DFT results

crystal; space group; system; functional; remark; result; lab value
Ta2TiVC4; P2/m; ε_biax = +2% in the (010) plane; DFT-PBE; -; "density of states within about 0.2 eV of the Fermi level 0.399 states/eV per atom; energy relative to the unstrained cell 15.95 meV/atom; mean in-plane stress, positive in tension 11.91 GPa"; -
NiAs-type MnSb; -; -; DFT-r2SCAN; not the ground state; "density of states within about 0.2 eV of the Fermi level 0.707 states/eV per atom; mean Fermi velocity 4.964 10⁵ m/s; largest spin moment on one atom 3.628 μB"; ordered moment = 3.3 μB (NiAs type, powder, for Mn, 293 K, magnetic form factor extrapolated to zero scattering vector, neutron diffraction)